Task: estimate the r2SCAN+D3(BJ) result for Cd2I3Cl (space group R-3m) (+0.8% biaxial strain in the (0001) plane).
Answer: calculated bandgap 2.31 eV

Task: estimate the HSE06 result for InGa2As3 (space group No. 186).
Answer: calculated bandgap 0.40 eV